Computed values

- monoclinic Sc₆Sb₅Te [C2/m], (010) facet, 12.3 Å thin film: DFT-PBEsol average DOS within approximately ±0.2 eV of the Fermi level 0.454 states/eV per atom
- L12 CrPt₃, (111) facet, 8.9 Å thin film: DFT (r2SCAN) (remark: doubtful) average DOS within approximately ±0.2 eV of the Fermi level 1.407 states/eV per atom
- monoclinic Ti₂IrSi₂ [C2/m], (010) facet, 3.9 Å thin film: hybrid DFT (HSE06) average DOS within approximately ±0.2 eV of the Fermi level 0.581 states/eV per atom
- tetragonal Sc₃BC₃ [P4/mmm], (110) facet, 11.7 Å thin film: vdW-DF2 average DOS within approximately ±0.2 eV of the Fermi level 0.230 states/eV per atom
- monoclinic MnFe₂Ni₃ [C2/m]: r²SCAN+rVV10 average DOS within approximately ±0.2 eV of the Fermi level 0.896 states/eV per atom, electron spin polarization in an energy window around E_F -67.65 %, largest atomic spin magnetic moment 3.616 μ_B
- cubic Au [Fm3̄m], (101̄1) facet, 12.1 Å thin film: DFT (LDA) average DOS within approximately ±0.2 eV of the Fermi level 0.303 states/eV per atom
- cubic Zr [Fm3̄m], (110) facet, 11.0 Å thin film: DFT (LDA) average DOS within approximately ±0.2 eV of the Fermi level 1.640 states/eV per atom
- La3NTeSe [P21/m], (010) surface, 6.3 Å film: SCAN+rVV10 average DOS within approximately ±0.2 eV of the Fermi level 0.738 states/eV per atom
- Ti2TaMo6 [C2/m]: DFT-PBEsol average DOS within approximately ±0.2 eV of the Fermi level 0.845 states/eV per atom, polycrystalline shear modulus in the Voigt-Reuss-Hill approximation 89.84 GPa, Young's modulus (Voigt–Reuss–Hill average) 238.2 GPa, Poisson's ratio (Hill) 0.325, isotropic aggregate V_P 5.867 km/s, transverse acoustic velocity v_T in polycrystalline form 2.985 km/s
- La₃CoAl₃Si₂, (101̄0) surface slab, approximately 12 Å thick, indexed in the ordered unit cell, with Lu on the outermost La sites: rMS-RPBEl average DOS within approximately ±0.2 eV of the Fermi level 0.503 states/eV per atom
- orthorhombic Ti₃Zn₂Ga [Cmmm]: DFT-PBEsol average DOS within approximately ±0.2 eV of the Fermi level 0.923 states/eV per atom, polycrystalline shear modulus in the Voigt-Reuss-Hill approximation 53.80 GPa, Young's modulus (Voigt–Reuss–Hill average) 141.3 GPa, Poisson's ratio (Hill) 0.313, isotropic aggregate V_P 5.560 km/s, transverse acoustic velocity v_T in polycrystalline form 2.902 km/s
- tetragonal La₅AgIn₄ [P4/mmm]: r²SCAN+SOC average DOS within approximately ±0.2 eV of the Fermi level 0.774 states/eV per atom
- hexagonal HfTe [P6̄m2], (112̄0) facet, 9.2 Å thin film: hybrid DFT (HSE06) average DOS within approximately ±0.2 eV of the Fermi level 0.385 states/eV per atom
- NiAgZn4, (100) film, about 13 Å thick ({001} on the underlying tetragonal axes): DFT (LDA) average DOS within approximately ±0.2 eV of the Fermi level 0.310 states/eV per atom
- tetragonal YMnFeGe₂ [I4̄m2], (100) facet, 7.8 Å thin film: r²SCAN+rVV10 average DOS within approximately ±0.2 eV of the Fermi level 0.492 states/eV per atom, electron spin polarization in an energy window around E_F 19.04 %, largest atomic spin magnetic moment 3.788 μ_B
- monoclinic Pt₂Pd₂Sn [C2/m]: DFT (r2SCAN) average DOS within approximately ±0.2 eV of the Fermi level 0.546 states/eV per atom
- monoclinic TiV₆Mn₂ [C2/m], (100) facet, 8.8 Å thin film: hybrid DFT (HSE06) average DOS within approximately ±0.2 eV of the Fermi level 0.713 states/eV per atom
- cubic MgIrCoAl [F4̄3m], (110) facet, 4.2 Å thin film: DFT (r2SCAN) average DOS within approximately ±0.2 eV of the Fermi level 0.507 states/eV per atom, electron spin polarization in an energy window around E_F -36.88 %, largest atomic spin magnetic moment 1.861 μ_B
- MgScNi, (001) film, about 8 Å thick (on the ordered crystal's own axes), with Cd for the outermost Mg: DFT (LDA) average DOS within approximately ±0.2 eV of the Fermi level 0.894 states/eV per atom
- tetragonal Ca₄Mg [I4/m], (110) facet, 6.8 Å thin film: DFT (r2SCAN) average DOS within approximately ±0.2 eV of the Fermi level 1.211 states/eV per atom
- Y2ScAu2 [P4/mbm], (100) surface, 11.9 Å film: N12 average DOS within approximately ±0.2 eV of the Fermi level 1.251 states/eV per atom
- BaMg2AgZn [I4mm]: HISS average DOS within approximately ±0.2 eV of the Fermi level 0.599 states/eV per atom
- MgMnP [P4/nmm], (100) surface, 7.4 Å film: HSEsol average DOS within approximately ±0.2 eV of the Fermi level 0.152 states/eV per atom, electron spin polarization in an energy window around E_F -32.05 %, largest atomic spin magnetic moment 3.838 μ_B
- tetragonal GaSn₂Bi [I4̄2d], (110) facet, 4.5 Å thin film: WC average DOS within approximately ±0.2 eV of the Fermi level 0.384 states/eV per atom
- cubic NpB₁₂ [Fm3̄m], (001) facet, 7.4 Å thin film: DFT (r2SCAN) average DOS within approximately ±0.2 eV of the Fermi level 0.233 states/eV per atom, electron spin polarization in an energy window around E_F -32.95 %, largest atomic spin magnetic moment 3.028 μ_B
- orthorhombic La₅IrGa₂ [Pbam], (010) facet, 6.0 Å thin film: HSE12s average DOS within approximately ±0.2 eV of the Fermi level 0.781 states/eV per atom
- D03 Ta₃W [Fm3̄m]: HSE12 average DOS within approximately ±0.2 eV of the Fermi level 0.790 states/eV per atom, average band velocity magnitude at E_F 7.746 10⁵ m/s
- tetragonal Sc₅RuAu₄ [P4/mmm], (101) facet, 12.9 Å thin film: SG4 (remark: doubtful) average DOS within approximately ±0.2 eV of the Fermi level 0.806 states/eV per atom
- Mg3La3Pt2Pd [P-62m]: OFR2 average DOS within approximately ±0.2 eV of the Fermi level 0.765 states/eV per atom
- tetragonal La₂Y₄Sn₃O₂ [I4/mmm], (101) facet, 13.7 Å thin film: HISS average DOS within approximately ±0.2 eV of the Fermi level 0.442 states/eV per atom
- hexagonal Zr₆ZnSb₂ [P6̄2m], (101̄0) facet, 13.2 Å thin film: BEEF-vdW average DOS within approximately ±0.2 eV of the Fermi level 1.028 states/eV per atom
- trigonal NiAgCu₄ [P3̄m1]: vdW-DF-C09 average DOS within approximately ±0.2 eV of the Fermi level 0.464 states/eV per atom, electron spin polarization in an energy window around E_F -10.83 %, largest atomic spin magnetic moment 0.190 μ_B